compound; symmetry; method; calculated energy band gap [eV]
AuAlSiO4; I-4, no. 82; DFT (PBEsol); 0.68